InAlO3 (space group R-3) / HSE06+BSE / refractive index at 589 nm with excitons: 2.058
Sr3CaS4 (space group Cmmm) / HSE06+BSE / refractive index at 589 nm with excitons: 2.358